TaRu₂Si [P4/mmm, No. 123], keeping the WRu₂Si lattice by r²SCAN -> mean distance to the nearest neighbour 2.543 Å, mean distance from the Ta site to its 12 nearest neighbours 2.788 Å
BaCu2Se2 [P-3m1], on the lattice of SrCu2Se2 by HSE06 -> mean distance to the nearest neighbour 2.595 Å, mean distance from the Ba site to its 6 nearest neighbours 3.124 Å